First-principles data

Within RPA@r2SCAN, Ca2SiGeO6 in Fm-3m (remark: doubtful: the cell and its end members may not have kept one structure) is found to have an energy of mixing from CaSiO3 and CaGeO3 in the Pm-3m structure of -1.405 meV/atom.